Calculated properties

With r2SCAN, we obtain for a dilute Lu solute in CrB-type NbB (space group Cmcm) a heat of solution of Lu on Nb's site of 0.34 eV, a heat of solution of Lu on Nb's site at saturation of 0.76 eV, a change of volume by one atom of Lu on Nb's site of 4.7 Å³ and a binding energy of Lu on Nb's site with a vacancy of -0.02 eV.